Computed values

The recoil ejection of As from the surface of GaAs(100)-(2×2), ending in As-S pairs (kick along the outward normal to the As atom, which has 2 As-Ga and 1 As-S bonds to the surface and is outermost, 1.28 nm² cell at 0 K, one trajectory after a recoil of 6.679 eV) was studied in r2SCAN molecular dynamics, where its normal translational energy En of As at time 286.47 fs equals 0.15 eV.